At the r2SCAN+rVV10 level, Pb₅Bi₂S₈ (space group P3̄m1, trigonal) shows a formation energy per atom of -0.58 eV atom⁻¹. At the r²SCAN level, Sr₂Rh₃O₈ (space group C2/m, monoclinic) shows a formation energy per atom of -1.65 eV atom⁻¹. At the r2SCAN+U level, nickel(II) hydroxide (space group Cm, monoclinic) shows a formation energy per atom of -1.17 eV atom⁻¹. When Ni(OH)2 (P-3m1) is measured, the formation enthalpy is -129.1 kcal/mol, or -1.12 eV/atom (298 K, EMF and calorimetry). At the r²SCAN level, CuNbO3 (space group Pnma) shows a formation energy per atom of -2.08 eV atom⁻¹. At the r²SCAN level, Ba₃Au₄Sn₄ (space group Immm, orthorhombic) shows a formation energy per atom of -0.70 eV atom⁻¹. According to r²SCAN, Ir2SnSi (space group Pmmn) has a formation energy per atom of -0.54 eV atom⁻¹. At the r²SCAN level, MnHf₃Se₆ (space group R3̄, rhombohedral) shows a formation energy per atom of -1.39 eV atom⁻¹. According to r2SCAN+U, Tl₂GaCrF₆ (space group Pmmn, orthorhombic) has a formation energy per atom of -2.35 eV atom⁻¹. According to r²SCAN, Li₂₃Sr₆ (space group Fm3̄m, cubic) has a formation energy per atom of -0.01 eV atom⁻¹. At the r²SCAN level, Zr₂MnFe₃ (space group P6₃/mmc, hexagonal) shows a formation energy per atom of -0.17 eV atom⁻¹. According to r²SCAN, SrNi₅Si₂ (space group Immm, orthorhombic) has a formation energy per atom of -0.39 eV atom⁻¹. According to r²SCAN, Fe₂CoIr₅ (space group I4/mmm, tetragonal) has a formation energy per atom of -0.07 eV atom⁻¹. According to r²SCAN, BaAgAl₃ (space group I4mm, tetragonal) has a formation energy per atom of -0.27 eV atom⁻¹. According to r²SCAN, Y₆TeO₁₂ (space group R3̄, rhombohedral) has a formation energy per atom of -3.40 eV atom⁻¹. According to r2SCAN+rVV10, Rb₂Ac₂USe₆ (space group C2/m, monoclinic) has a formation energy per atom of -1.90 eV atom⁻¹. At the r²SCAN level, MgPt₉Ga₂ (space group P4/mmm, tetragonal) shows a formation energy per atom of -0.51 eV atom⁻¹. According to r²SCAN, DyNiGa (space group Pnma, orthorhombic) has a formation energy per atom of -0.68 eV atom⁻¹. According to r2SCAN+rVV10, C₁₀H₁₀CaO₈S₂ (space group P1̄, triclinic) has a formation energy per atom of -0.75 eV atom⁻¹. According to r2SCAN+U, trigonal manganese pyroantimonate has a formation energy per atom of -1.81 eV atom⁻¹. At the r²SCAN level, La₂CoSn₂ (space group C2/m, monoclinic) shows a formation energy per atom of -0.61 eV atom⁻¹. According to r²SCAN, La₂Pd₄GaAl (space group P3̄m1, trigonal) has a formation energy per atom of -0.89 eV atom⁻¹. According to r²SCAN, MnPd₈Te₂ (space group C2/m, monoclinic) has a formation energy per atom of -0.32 eV atom⁻¹. At the r²SCAN level, Pt3Se2 (space group R32) shows a formation energy per atom of -0.10 eV atom⁻¹. According to r²SCAN, TiCoCuIn (space group F4̄3m, cubic) has a formation energy per atom of -0.18 eV atom⁻¹. At the r²SCAN level, Ni₂VAl (space group P4/mmm, tetragonal) shows a formation energy per atom of -0.40 eV atom⁻¹. At the r2SCAN+rVV10 level, NaZrBr₄ (space group P2/m, monoclinic) shows a formation energy per atom of -1.60 eV atom⁻¹. According to r2SCAN+rVV10, K₂LaPaSe₄ (space group P2/m, monoclinic) has a formation energy per atom of -1.81 eV atom⁻¹. At the r2SCAN+rVV10 level, Er₂GeCl₂ (space group P3̄m1, trigonal) shows a formation energy per atom of -1.94 eV atom⁻¹. At the r²SCAN level, ScHfCu₂ (space group Fm3̄m, cubic) shows a formation energy per atom of -0.16 eV atom⁻¹. At the r2SCAN+rVV10 level, LaBiSe (space group I4/mmm, tetragonal) shows a formation energy per atom of -1.66 eV atom⁻¹. According to r²SCAN, Sr₂AuGaN (space group P2₁/m, monoclinic) has a formation energy per atom of -0.72 eV atom⁻¹. At the r²SCAN level, GdReB₄ (space group Pbam, orthorhombic) shows a formation energy per atom of -0.60 eV atom⁻¹.